First-principles data

HSE06 hybrid DFT predicts that the (10-11) face of MgRh2SnO6 (space group R3) (top layer a half-occupied layer of O, then Mg, O and O, from the bulk band edges) has an ionization energy of 5.51 eV.
HSE06 hybrid DFT gives the (0001) surface of CaZr4(PO4)6 (space group R-3) (ending in Zr over 3 O, from the bulk band edges) an ionization energy of 8.55 eV.
HSE06 hybrid DFT gives the (001) surface of BaSeO4 (space group Pnma) (ending in O over O and Ba, from the bulk band edges) an ionization energy of 8.49 eV.
HSE06 hybrid DFT gives the (100) surface of VSbO4 (space group I41md) (ending in O over VSbO2, from the bulk band edges) an ionization energy of 6.56 eV.
r2SCAN meta-GGA gives the (310) face of HfNbO4 (space group I41md) (top layer 2 O, then 2 O, HfNb and 2 O, from the bulk band edges) an ionization energy of 4.07 eV.
r2SCAN meta-GGA gives the (001) surface of RhPS (space group Pca21) (ending in P over Rh, from the bulk band edges) an ionization energy of 6.14 eV.
r²SCAN+rVV10 predicts that the (001) face of Cs3AlP2 (space group P21/c) (top layer Cs, then Cs, P, Cs, P, Cs, Cs and Al, from the bulk band edges) has an ionization energy of 1.96 eV.
HSE06 hybrid DFT predicts that the (11-1) face of K4Ti3S14 (space group C2/c) (top layer K, then S, from the bulk band edges) has an ionization energy of 4.34 eV.
HSE06 hybrid DFT predicts that the (01-12) face of Sc2O3 (space group R-3c) (top layer O, then Sc, from the bulk band edges) has an ionization energy of 6.66 eV.
HSE06 hybrid DFT predicts that the (0001) face of Sc6MoO12 (space group R-3) (top layer 3 O, then 3 O and 3 Sc, from the bulk band edges) has an ionization energy of 7.71 eV.
HSE06 hybrid DFT predicts that the (100) face of double perovskite Ba2CaIrO6 (top layer O, then 2 Ba, from the bulk band edges) has an ionization energy of 4.89 eV.
r²SCAN+rVV10 gives the (001) face of Cu2CdGeTeSe3 (space group Cm) (top layer a half-occupied layer of Cu, then TeSe, from the bulk band edges) an ionization energy of 4.58 eV.
r2SCAN meta-GGA predicts that the (110) face of antiperovskite Na3OCl (top layer a half-occupied layer of Na, then NaOCl, from the bulk band edges) has an ionization energy of 3.13 eV.
HSE06 hybrid DFT predicts that the (01-1) face of W2O2(PO4)(P2O7) (space group P-1) (top layer O, then O (out of 3 O), WOP, O, 2 O (out of 3 O) and O, from the bulk band edges) has an ionization energy of 7.96 eV.
HSE06 hybrid DFT predicts that the (110) face of CaReO4Cl·2H2O (space group Cmcm) (top layer O, then Cl, from the bulk band edges) has an ionization energy of 8.46 eV.
HSE06 hybrid DFT gives the (10-10) surface of CaCO3 (space group P321) (ending in O over CaCO, from the bulk band edges) an ionization energy of 8.27 eV.
r2SCAN meta-GGA predicts that the (10-10) face of CaCd2P2 (space group P-3m1) (top layer a half-occupied layer of Ca, then CdP, from the bulk band edges) has an ionization energy of 3.28 eV.
HSE06 hybrid DFT predicts that the (010) face of SrCaCo(PO4)2 (space group P-1) (top layer O, then O (out of PO), a half-occupied layer of O, P (out of PO) and Co, from the bulk band edges) has an ionization energy of 7.45 eV.
r²SCAN+rVV10 gives the (31-2) surface of Sr5SeS4 (space group C2/m) (ending in Sr5SeS4 over Sr5SeS4, from the bulk band edges) an ionization energy of 4.79 eV.
r2SCAN meta-GGA gives the (001) face of Ga2Ge2O7 (space group P21/c) (top layer a half-occupied layer of O, then O, from the bulk band edges) an ionization energy of 9.02 eV.
HSE06 hybrid DFT predicts that the (011) surface of SnGe3O8 (space group Immm) (ending in 2 O over 2 Ge, from the bulk band edges) has an ionization energy of 9.40 eV.
HSE06 hybrid DFT gives the (310) surface of ScIn(PO4)2 (space group I-4m2) (ending in O (out of InPO2) over O, O, ScP and O, from the bulk band edges) an ionization energy of 9.35 eV.
r2SCAN meta-GGA gives the (110) face of LaScF6 (space group Fm-3m) (top layer 2 F, then LaScF2, from the bulk band edges) an ionization energy of 10.17 eV.
HSE06 hybrid DFT predicts that the (010) surface of Ba3Ga10GeO20 (space group C2/m) (ending in 2 O over 2 Ga, from the bulk band edges) has an ionization energy of 8.25 eV.
HSE06 hybrid DFT predicts that the (11-1) face of Zn2Si2AsP3 (space group C2) (top layer SiP, then ZnP, from the bulk band edges) has an ionization energy of 5.79 eV.
HSE06 hybrid DFT gives the (10-12) face of BaMgNiF6 (space group P-31c) (top layer 4 F, then MgNi, from the bulk band edges) an ionization energy of 8.10 eV.
HSE06 hybrid DFT gives the (100) surface of Bi2GeS4 (space group Pnma) (ending in S over Ge, from the bulk band edges) an ionization energy of 5.80 eV.
HSE06 hybrid DFT predicts that the (001) face of BaSi2-type SrGe2 (top layer Sr, then 2 Ge, from the bulk band edges) has an ionization energy of 3.19 eV.
r²SCAN+rVV10 gives the (010) surface of In5As3S3 (space group Pmm2) (ending in InAs over InS, from the bulk band edges) an ionization energy of 5.30 eV.
r2SCAN meta-GGA predicts that the (001) face of SrAl2O4 (space group C2) (top layer O, then Al, from the bulk band edges) has an ionization energy of 7.60 eV.
r2SCAN meta-GGA gives the (010) surface of 6-MnP4 (space group P-1) (ending in half a plane of P over P, from the bulk band edges) an ionization energy of 5.19 eV.
r2SCAN meta-GGA predicts that the (111) face of half-Heusler TiCoSb (top layer Sb, then Co, from the bulk band edges) has an ionization energy of 5.04 eV.